| crystal | space group | case | functional | remark | result |
|---|---|---|---|---|---|
| NbW5Mo2 | I4/mmm | neutral W vacancy (next to 8 W), 32-atom cell | SG4 | - | density of states N(E) averaged over approximately EF ± 0.4 eV 0.530 states/eV per atom |
| hexagonal Co₃Si | P6₃/mmc, #194 | Li replacing Si, Li doping level: 16.7% | DFT-PBEsol | doubtful: the cells may be in different spin or electronic states, so their differences needn't come from the stated change | density of states N(E) averaged over approximately EF ± 0.4 eV 1.299 states/eV per atom; total spin moment ms of the cell 19.44 μB |
| rhombohedral BaCuZnAl | R3m, #160 | - | N12 | - | density of states N(E) averaged over approximately EF ± 0.4 eV 0.531 states/eV per atom |
| PtTe2 | P-3m1 | Zr substituting for Pt, 1 in 9 | DFT-PBEsol | - | density of states N(E) averaged over approximately EF ± 0.4 eV 0.395 states/eV per atom |
| monoclinic CaLaN₄ | C2, #5 | - | DFT-r2SCAN | - | density of states N(E) averaged over approximately EF ± 0.4 eV 0.454 states/eV per atom |
| tetragonal WRhPt₁₄ | P4/mmm, #123 | neutral W-on-Pt antisite defect (site 2 of 5), supercell size: 32 atoms | DFT-r2SCAN | - | density of states N(E) averaged over approximately EF ± 0.4 eV 1.093 states/eV per atom |
| hexagonal UPtAl | P-62m, #189 | neutral Pt monovacancy (next to 3 Al and 6 U), supercell size: 27 atoms | PBEsol+SOC | doubtful | density of states N(E) averaged over approximately EF ± 0.4 eV 1.571 states/eV per atom; total spin moment ms of the cell 6.248 μB; maximum local spin moment 1.310 μB; largest orbital moment magnitude on any atom 1.477 μB |
| monoclinic TiMo₃STe₇ | Pm, #6 | neutral Mo-on-Te antisite defect (site 4 of 7), supercell size: 24 atoms | DFT-r2SCAN | - | density of states N(E) averaged over approximately EF ± 0.4 eV 0.520 states/eV per atom |
| cubic NaInGe | F-43m, #216 | Cd replacing Na, sublattice concentration 1/8 | DFT-r2SCAN | - | density of states N(E) averaged over approximately EF ± 0.4 eV 0.136 states/eV per atom |
| Ni2Cu2Al3 | I4mm | - | optPBE-vdW | - | density of states N(E) averaged over approximately EF ± 0.4 eV 0.341 states/eV per atom |
| trigonal TaSn₂SSe₅ | P3m1, #156 | neutral Se monovacancy (site 4 of 5), supercell size: 36 atoms | AM05 | - | density of states N(E) averaged over approximately EF ± 0.4 eV 0.274 states/eV per atom |
| tetragonal Mg₂Sc₂Au₂AgZn | P-4m2, #115 | neutral Sc monovacancy, supercell size: 32 atoms | DFT-r2SCAN | - | density of states N(E) averaged over approximately EF ± 0.4 eV 0.523 states/eV per atom |